We ran r²SCAN on AuGeAs$_2$ (C2/m, No. 12) (biaxially strained by +1% in the (100) plane) and found that its density of states within about 0.2 eV of the Fermi level is 0.308 states/eV per atom, its mean Fermi velocity is 9.173 10⁵ m/s, its energy relative to the unstrained cell is 1.889 meV/atom and its mean in-plane stress, positive in tension is 1.465 GPa.

When Au$_3$Cd$_2$ (I4/mmm, No. 139) is calculated with r2SCAN+SOC, the density of states within about 0.2 eV of the Fermi level is 0.260 states/eV per atom.

When Hf$_4$CN$_3$ (P-3m1, No. 164) (using the Nb$_4$CN$_3$ cell parameters) is calculated with HSE, the density of states within about 0.2 eV of the Fermi level is 0.204 states/eV per atom.

When BaMg$_4$Pb$_2$Si (P4/mmm, No. 123) is calculated with LDA (VWN)+SOC, the density of states within about 0.2 eV of the Fermi level is 0.348 states/eV per atom.

When Nb$_4$Ti$_3$Mo$_2$ (P-3m1, No. 164) is calculated with HSE, the density of states within about 0.2 eV of the Fermi level is 1.057 states/eV per atom.

We ran AM05+SOC on NbHfS$_4$ (P-6m2, No. 187) and found that its density of states within about 0.2 eV of the Fermi level is 0.548 states/eV per atom.

We ran LDA+SOC on LaRuRh$_2$B (P4/mmm, No. 123) and found that its density of states within about 0.2 eV of the Fermi level is 0.783 states/eV per atom.

When CoAsTe (Pmn2$_1$, No. 31) is calculated with GGA-PBEsol, the density of states within about 0.2 eV of the Fermi level is 0.311 states/eV per atom, the shear modulus (Hill average) is 79.66 GPa, the Young's modulus (Hill average) is 197.0 GPa, the Poisson's ratio (Hill average) is 0.237, the longitudinal speed of sound in a polycrystal is 5.344 km/s and the transverse speed of sound in a polycrystal is 3.139 km/s.